DFT results

formula  symmetry  functional  average volume per atom [Å³ per atom]
Mg2Zr  P-3m1  r2SCAN  23.1